Calculated properties

GGA-PBEsol run on Zr₂Ti₂O (space group No. 123), +1.6% isotropic strain within the (110) plane finished: near-Fermi-level density of states (DOS, window half-width ≈ 0.2 eV) = 1.071 states/eV per atom, strain energy per atom = 5.937 meV per atom, average in-plane normal stress (+ tensile, − compressive) = 3.883 GPa
GGA-PBEsol run on Ni₂CoPt₂Fe₂ (space group No. 12), in the unit cell of Fe₂Pt₂PdNi₂ finished: near-Fermi-level density of states (DOS, window half-width ≈ 0.2 eV) = 0.966 states/eV per atom, spin polarization ratio near the Fermi energy = -66.57 %, maximum site-projected spin moment = 2.839 Bohr magnetons
WC run on Ti3Pd5 (space group P4/mmm), +1.2% uniaxial strain along [100] finished: near-Fermi-level density of states (DOS, window half-width ≈ 0.2 eV) = 0.697 states/eV per atom
r²SCAN run on WNb₃Ta₄ (space group No. 123), +0.8% uniaxial strain parallel to [100] finished: near-Fermi-level density of states (DOS, window half-width ≈ 0.2 eV) = 1.224 states/eV per atom, strain energy per atom = 0.513 meV per atom, uniaxial stress (tension positive) = 1.284 GPa
r²SCAN run on ZnMn₃La₂Ge₄ (space group No. 115) finished: near-Fermi-level density of states (DOS, window half-width ≈ 0.2 eV) = 0.454 states/eV per atom, spin polarization ratio near the Fermi energy = -35.68 %, maximum site-projected spin moment = 3.638 Bohr magnetons
HSE06+D3(BJ) run on 1T-TaS₂ (space group No. 164), -0.75% uniaxial strain parallel to [112̄0] finished: near-Fermi-level density of states (DOS, window half-width ≈ 0.2 eV) = 0.385 states/eV per atom, average band velocity magnitude at E_F = 6.766 10⁵ m/s
MS-PBEl run on Sn2NbSe5S (space group Cm) finished: near-Fermi-level density of states (DOS, window half-width ≈ 0.2 eV) = 0.207 states/eV per atom
GGA-PBEsol run on Ta3NbO5 (space group Cm), on the lattice of Ta3NbN5 finished: near-Fermi-level density of states (DOS, window half-width ≈ 0.2 eV) = 0.344 states/eV per atom